DFT results

Calculations on Pca2_1 Hf0.5Zr0.5O2:(La,Al) with 3.12% La and 3.12% Al on the cation sublattice and 1.56% charge-compensating V_O on the O sublattice (stress-free, one quasi-random Hf15Zr15LaAlO63 cell, uniform polarization reversal with the polar and spacer layers swapping roles) with PBEsol (remark: the same calculation in r2SCAN+rVV10 missed its lab check; another path to the same state is lower; real films switch at far lower fields) yield an intrinsic coercive field from the path's steepest slope (forward) of 11.8 MV/cm and an intrinsic coercive field from the path's steepest slope (backward) of 12.6 MV/cm.

Calculations on CsCl-type LuCd (r2SCAN structure) with r2SCAN+SOC yield a ballistic conductance per area (across the (001) plane) of 0.531 ×10¹⁵ S/m², a ballistic conductance per area (across the (110) plane) of 0.614 ×10¹⁵ S/m² and a ballistic conductance per area (across the (111) plane) of 0.642 ×10¹⁵ S/m².

Calculations on the band of the Si-N stretch of N bonded to two C and Si (mixed with the motion of the slab's own bonds; symmetric N-C stretch of CH3 bonded to N; one mode per cell) at the reacting site after the step SiMe3(NMe2) → SiMe3* + NMe2* on clean p(2×2)-reconstructed Si(100) surface with asymmetric dimers (1.2 nm² cell) with rev-vdW-DF2 (remark: the product may have lower forms) yield a mean length of the stretching bonds of 1.744 Å.

Calculations on the initial uptake of tricarbonyl(cycloheptatriene)molybdenum after the inhibitor (dimethylamino)trimethylsilane (100 Pa; a layer with a one-molecule gap in each cell wherever it stays) on bare W(110) vs. amorphous Si3N4 (4.3 nm⁻² NH2, 4.3 nm⁻² NH) (precursor at 10 Pa) with transition-state theory on rev-vdW-DF2//r2SCAN+rVV10 (no better than guessing on published processes) (remark: this method missed its lab check on sticking probabilities; first steps on ideal surfaces, not a film's selectivity; one patch of a glass that a learned potential made; the slab has a lower form; this approach missed its lab check on selectivity; uptake on W(110) may be too high) yield a log10 of the uptake rate on W(110) over that on Si3N4 (150 °C) of 15.4, a log10 of the uptake rate on W(110) over that on Si3N4 (250 °C) of 13.5 and a log10 of the uptake rate on W(110) over that on Si3N4 (350 °C) of 12.2.

With HSE06, we obtain for the Zr–H complex (Zr_{Hf}–H_{i}) in monoclinic hafnium oxide (net spin 1 μB at charge 0 and 0 μB at charge -1, in a metastable form at charge 0) (remark: one charge is never the lowest (negative U); such energies were too low in their lab check) a vertical emission energy if radiative (electron capture at charge 0) of 1.07 eV and a vertical photoionization energy (electron release from charge -1) of 4.73 eV.

Calculations on the reaction [S]* + Mo(CO)6 → [S]Mo(CO)5* + CO at a full inhibitor layer of hexanethiol (bound by HexSH → C6H13* + S* + ½ H2; 2.6 per nm²) on clean (110) facet of Mo (1.54 nm² cell, gas at 10 Pa) with transition-state theory on rev-vdW-DF2//r2SCAN+rVV10 (remark: not checked against measurements; an unconfirmed saddle; the separated products may be too high; with estimated vibrations) yield a log10 of the net rate per site in s⁻¹, ignoring competing reactions (150 °C) of -8.6, a log10 of the net rate per site in s⁻¹, ignoring competing reactions (250 °C) of -7.4 and a log10 of the net rate per site in s⁻¹, ignoring competing reactions (350 °C) of -6.5.

With HSE06, we obtain for Ru on Ga's site in wurtzite GaN (P63mc) (net spin 1 μB at charge 0 and 2 μB at charge -1, in a metastable form at charge -1) (remark: the carrier changes its orbital on the way; from an extrapolated curve; such barriers missed their lab check, and real ones can be far lower) a classical capture barrier from the configuration-coordinate curves (hole capture at charge -1) of 2.04 eV.

With r2SCAN+rVV10, we obtain for layered hexagonal (held flat) Zn0.67Mg0.33O with uncompensated vacancies on 2.08% of the O sites (stress-free, one quasi-random Zn32Mg16O47 cell) an effective coordination number of Zn of 4.5, a mean bond length of Zn of 2.037 Å, an effective coordination number of Mg of 4.8, a mean bond length of Mg of 2.027 Å, an effective coordination number of O of 4.7 and a mean bond length of O of 2.033 Å.

With ωB97M-V//ωB97X-D3(BJ), we obtain for the gas-phase dissociation MgCl(NHtBu)⁺ → MgCl + NHtBu⁺ (rearranged) (remark: not checked against measurements) a dissociation energy at 0 K of 0.41 eV.

With ωB97M-V/SMD//B3LYP-D4, we obtain for the first transition state in the aqueous cleavage of the Si-Si bond of Si(OH)2F-SiH3 (a cluster model of silicon) by F⁻ (3 further explicit waters, etchant at 1 mol/L, associative path; at this point: Si-F forms) a Si-Si Wiberg bond order (bond to the leaving group) of 0.90, an intrinsic atomic orbital charge on the central Si of 1.58 e, an intrinsic atomic orbital charge on the leaving Si of 0.30 e and a Si-F Wiberg bond order (forming bond) of 0.15.

With r2SCAN-D4//ωB97X-D3(BJ), we obtain for the gas-phase abstraction Nb((CH3)3CN)(N(CH3)2)3 + H → Nb((CH3)3CN)(CH3NCH2)(N(CH3)2)2 + H2 (remark: the same calculation in ωB97M-V missed its lab check on transition metals' reaction enthalpies) a reaction enthalpy at 298 K of -76.3 kJ/mol.

Calculations on dissolved Co in trigonal divanadium nitride (V2N) (P-31m, No. 162) (rich limits set by the pure elements or spontaneous vacancies, ignoring other compounds) with r2SCAN (remark: not checked against measurements) yield an equilibrium activation energy of diffusion as an interstitial, from its most stable site (V-rich) of 3.20 eV and an equilibrium activation energy of diffusion as an interstitial, from its most stable site (N-rich) of 4.84 eV.